Crystal & Symmetry & Functional & Hole mass (harmonic mean over directions) [m_e] \\
\hline
ZnCd4S5 & Cm & PW91 & 0.336 \\